DFT results

Compound & Space group & Theory & K$_0$ [GPa] \\
\hline
YInS3 & R-3 & r2SCAN & 79 \\
MgZnSnF$_6$ & P312, no. 149 & r2SCAN & 76 \\